First-principles data

When the reaction Hf(NMe2)4 → C8H23HfN4* + H* (by C-H scission, on the surface's metal atoms; Hf(NMe2)4 = tetrakis(dimethylamido)hafnium) at a full inhibitor layer of bis(dimethylamino)dimethylsilane (bound by SiMe2(NMe2)2 → SiC4H12N* + C2H6N*; 1.1 per nm²), less one molecule per cell, on pristine TiN(100) (supercell area 1.78 nm², p_gas = 10 Pa) is calculated with transition-state theory on optB88-vdW//r²SCAN+rVV10 (remark: not checked against measurements; no path to this product was searched; with estimated vibrations), the log10 of the reverse rate constant in s⁻¹ (250 °C) is -3.4.
We ran transition-state theory on optB88-vdW//r²SCAN+rVV10 on the reaction MoO2Cl2 → MoO2Cl* + Cl* at a full inhibitor layer of acetic acid (bound by AcOH → C2H3O2* + ½ H2; 7.6 per nm²) on bare Ru(0001) (1.57 nm² cell, gas at 10 Pa) (remark: not checked against measurements; the inhibitors move aside, over an unknown barrier; with estimated vibrations) and found that its log10 of the reverse rate constant in s⁻¹ (400 °C) is 8.0.
When the reaction Hf(NMe2)4 → C8H23HfN4* + H* (by C-H scission; Hf(NMe2)4 = tetrakis(dimethylamido)hafnium) at a full inhibitor layer of pivalic acid (bound by tBuCOOH → C5H9O2* + ½ H2; 3.4 per nm²) on bare Cu(111) (1.48 nm² cell, gas at 10 Pa) is calculated with transition-state theory on optB88-vdW//r²SCAN+rVV10 (remark: not checked against measurements; a product has no bond to the surface, and might desorb; the inhibitors move aside, over an unknown barrier; with estimated vibrations), the log10 of the reverse rate constant in s⁻¹ (250 °C) is 8.0.
When the reaction O-H* + RuO4 → O-RuO3(OH)* on hydroxylated m-ZrO2(-111) with 4.5 × 10¹⁴ bridging OH/cm² (supercell area 1.33 nm², p_gas = 10 Pa) is calculated with transition-state theory on rev-vdW-DF2//r²SCAN+rVV10 (remark: this method missed its lab check on sticking probabilities; other bonds change too), the log10 of the reverse rate constant in s⁻¹ (250 °C) is 6.3.
We ran transition-state theory on optB88-vdW//r²SCAN+rVV10 on the reaction [C6H6N]* + MoOF4 → F* + [C6H6N]MoOF3 at a full inhibitor layer of aniline (bound by aniline + OH* → C6H6N* + H2O; 4.5 per nm²), less one molecule per cell, on amorphous Al2O3 with 7.2 OH per 100 Å² of surface (supercell area 1.11 nm², p_gas = 10 Pa) (remark: not checked against measurements; from a constrained structure, not a true saddle; in the adsorbed product the ligand only bridges to the surface; its electronic state is in doubt; one patch of a glass that a learned potential made; the slab has a lower form; with estimated vibrations) and found that its log10 of the reverse rate constant in s⁻¹ (400 °C) is 11.6.
When the reaction HfI4 → HfI4* (between the inhibitors) at a full inhibitor layer of (dimethylamino)trimethylsilane (bound by SiMe3(NMe2) → SiC5H14N* + ½ H2; 2.0 per nm²) on clean W(110) surface (supercell area 1.48 nm², p_gas = 10 Pa) is calculated with transition-state theory on r²SCAN+rVV10 (remark: not checked against measurements; from a constrained structure, not a true saddle; other bonds change too; the inhibitors move aside, over an unknown barrier; the top may be a constrained point on the way into the layer; with estimated vibrations), the log10 of the reverse rate constant in s⁻¹ (250 °C) is -11.8.
We ran transition-state theory on optB88-vdW//r²SCAN+rVV10 on the reaction Hf(NMe2)4 → C8H23HfN4* + H* (by C-H scission; Hf(NMe2)4 = tetrakis(dimethylamido)hafnium) at a full inhibitor layer of pyridine (bound by pyridine → C5H4N* + ½ H2; 4.6 per nm²) on bare Mo(110) (1.54 nm² cell, gas at 10 Pa) (remark: not checked against measurements; a product has no bond to the surface, and might desorb; with estimated vibrations) and found that its log10 of the reverse rate constant in s⁻¹ (250 °C) is 0.9.
We ran transition-state theory on optB88-vdW//r²SCAN+rVV10 on the reaction HfCl4 → HfCl3* + Cl* at a full inhibitor layer of HCOOH (bound by HCOOH + OH* → CHO2* + H2O; 6.7 per nm²), less one molecule per cell, on amorphous HfO2 with 6.7 OH per nm² (1.19 nm² cell, gas at 10 Pa) (remark: not checked against measurements; from a constrained structure, not a true saddle; one patch of a glass that a learned potential made; other bonds change too; with estimated vibrations) and found that its log10 of the reverse rate constant in s⁻¹ (250 °C) is -1.0.